DFT results

crystal; space group; case; method; remark; result
B5NP4; R3m, no. 160; -; MACE-MPA-0 (machine-learned potential); -; "shear modulus (VRH average) 87.50 GPa; E_VRH 224.5 GPa; elastic constant C11 295.9 GPa; elastic constant C12 129.1 GPa; elastic constant C13 82.49 GPa; elastic constant C33 374.5 GPa"
ordered SnS1.75Se0.25; R3m, no. 160; biaxially strained by -0.8% in the (10-10) plane; HSE06@PBE; -; theoretical E_g (direct) 1.586 eV
ordered Cd0.5Hg0.5Te; P-4m2, no. 115; biaxially strained by +2% in the (100) plane; DFT-PBE; without LO-TO splitting; highest phonon wavenumber at q = 0 (without LO–TO splitting) 132 cm⁻¹
V2SiN2S2; P-6m2, no. 187; biaxially strained by -2.4% in the (0001) plane; DFT-PBE; -; frequency of the lowest Γ-point optical mode (negative values denote imaginary frequencies) 108.4 cm⁻¹
In2Li2SSe3; C2, no. 5; -; MACE-MPA-0 (machine-learned potential); -; compression modulus 31 GPa
InScYN3; I4mm, no. 107; -; rev-vdW-DF2; doubtful; conduction-band effective mass 0.30 m₀
K2PtH6 (potassium hexahydridoplatinate); Fm-3m, no. 225; under biaxial strain of +2.4% in the (110) plane, other dimensions fixed; WC; -; theoretical E_g (direct) 4.083 eV
Co2Si2O7; C2/c, no. 15; -; DFT-r2SCAN; -; largest on-site spin moment 3.040 μ_B
GaAlS3; Cc; +1.5% biaxial strain in the (001) plane; PBE0@PBE; -; theoretical E_g (direct) 4.061 eV
CuPt-ordered InGaAs2; R3m; +1% biaxial strain in the (0001) plane; MACE-MPA-0 (machine-learned potential); without LO-TO splitting; highest phonon wavenumber at q = 0 (without LO–TO splitting) 235 cm⁻¹
Pb4S2SeTe; Cmmm, no. 65; uniaxial [010] strain of -1%; DFT-PBEsol; -; "cell length a 8.631 Å; lattice parameter b 12.09 Å; lattice parameter c 4.316 Å; volumetric mass density 8.110 g cm⁻³; average distance from each atom to its closest neighbor 2.998 Å; minimum first-shell coordination distance d_min of Se 2.959 Å"
Sn2ZnCuO6; R3, no. 146; P = 16 GPa; DFT-PBE; -; magnetization M 0.10 Bohr magnetons per atom